Computed values

Compound	Symmetry	System	Method	Average volume per atom [A^3/atom]
Al3Ni2MgLi	I4mm	-	r2SCAN	14.2
Sc4Hf3Zr2C6N2HF	R3m	-	r2SCAN	12.1
WO5C	P4/n	ISPIN = 1	r2SCAN+U+rVV10	9.8
Ag8AuSc7Se16O64	C2/m	-	r2SCAN	14.7
Al5Ga4Sb9	C2	-	r2SCAN+rVV10	28.9
Al2GaKTe4	C2/c	-	r2SCAN	35.6
AlMgSr2B3O9	P63/m	-	r2SCAN	10.2
MgBaSbCl	R-3m	-	r2SCAN+rVV10	32.2